Calculations on an interstitial aluminum atom in α-GeTe [R3m, no. 160] (μ$_{i}$ = μ$_{i}$(pure element) for every species) with HSE (remark: a lower state may be missing; the guest may have taken a host atom's site; not checked against measurements) yield a formation energy with the Fermi level at midgap of 1.25 eV, a preferred defect charge q with the electron chemical potential at mid-gap of -1 e and a formation energy at the VBM for charge state -1 of 1.61 eV.
Calculations on a surface Ga atom (bonded to 3 N, and to W of the adsorbate; 0.1 Å above the adsorbate-free surface's top heavy atom) beside reacted W(CO)6 (split into C6O5W (on Ga and N) and O (on Ga)) on bare GaN(10-10) (coverage 1.01 per nm²) with HSE06 ΔSCF on r²SCAN+rVV10 geometries (remark: its lab check passed, but had no case like this; its calibration, in a metal, may not carry over; other products may be lower) yield a BE(Ga 2p3/2) relative to E$_{vac}$ of the surface prior to adsorption (single-line experimental calibration) of 1122.24 eV.
With PBEsol on HSE06 geometries, we obtain for a pair made of an yttrium-for-aluminum substitution and a nitrogen-site vacancy in AlN (charge +2, spin 1/2, about Cs symmetry, nucleus: Al with 3 N at 1.82 to 1.85 Å, with the most spin, mean of 2 alike) a ²⁷Al quadrupolar coupling constant of 21.6 MHz and a local spin population from Voronoi analysis of 0.219 electrons.
With DD-r²SCAN, we obtain for a phosphorus-for-silicon substitution in zircon-type ZrSiO$_{4}$ (N↑ − N↓ equivalent to 1 μB at q = -2 and 0 μB at q = -3, higher-lying local minimum at q = -2) (remark: it has rearranged away from the named sites; one charge is never the lowest (negative U); such values missed their lab check) a reorganisation energy λ for q = -2, starting at the q = -3 equilibrium geometry of 1.50 eV, a HR factor, q = -2, starting at the q = -3 geometry of 50, an accepting-mode phonon energy ħΩ for charge state -2, along the -2/-3 configuration coordinate of 26 meV, a reorganisation energy λ for q = -3, starting at the q = -2 equilibrium geometry of 1.69 eV, a HR factor, q = -3, starting at the q = -2 geometry of 41 and an accepting-mode phonon energy ħΩ for charge state -3, along the -2/-3 configuration coordinate of 37 meV.
Calculations on a pair made of a silicon-for-aluminum substitution and an interstitial hydrogen atom in rhombohedral LaAlO$_{3}$ (charge 0, atom: O with 1 Si at 1.72 Å and 4 La at 2.33 to 3.14 Å, 1.7 Å from the defect) with r²SCAN ΔSCF (remark: such values missed their lab check) yield a ΔE$_{B}$(O 1s) relative to the perfect crystal of -0.39 eV, an O 1s initial-state CLS vs. defect-free bulk of -0.28 eV and a final-state contribution to the O 1s core-level shift relative to the perfect crystal of -0.11 eV.
Calculations on one He atom in CaMgSi$_{2}$O$_{6}$ in the amorphous state (min.-energy site, 1 cell, d(center–nearest atom) = 2.6 Å in pristine glass, min. contact d(He···O) = 2.63 Å) with r²SCAN on r²SCAN+rVV10 geometries (remark: not checked against measurements; a learned potential made the glass) yield a solution energy E$_{sol}$ (gas-phase reference, negative = bound) of 0.15 eV.
Calculations on interstitial H near the interface of Al2O3 on Ge(001) (0.3 Å into the Ge from interface 2, the lower (001) face of Ge against Al2O3, bonded to 1 O at charge +1, bonded to 1 O at charge -1) with HSE (remark: one site in one model; shallow levels aren't counted; the H stays a proton, with its electrons on the stack's own atoms; its depth differs with its charge) yield a stable charge state at the Ge VBM of 1 e and an equilibrium charge state at E$_{F}$ = E$_{C}$ in Ge of -1 e.
Calculations on the reaction Rh(EtCp)(cod)* + O* → Rh(cyclo[CH2CH2CHCHCH2CHCHCH])(EtCp)* + OH* on Rh(111) precovered with 7.6 O per nm² (1.57 nm² cell, cod: 1,5-cyclooctadiene) with r²SCAN+rVV10//rev-vdW-DF2 (remark: the same calculation in rev-vdW-DF2 missed its lab check on clean surfaces' barriers; the layer has a lower arrangement that the search missed; the layer rearranges into a higher form than its reference, and a lower one may exist; the search may have missed a lower arrangement of the layer; the slab's lower magnetic state isn't used; it binds differently on the clean surface; the clean surface's cell may differ in width) yield a ΔE$_{TS}$ relative to the clean surface (gas-phase reference for both) of 0.81 eV.